Crystal & Symmetry & Theory & Direction-averaged optical dielectric constant & Polarization-averaged long-wavelength refractive index & Birefringence n∥ − n⊥ relative to the optic axis \\
\hline
LuSbO₃ & R3m & r²SCAN & 3.837 & 1.959 & -0.067 \\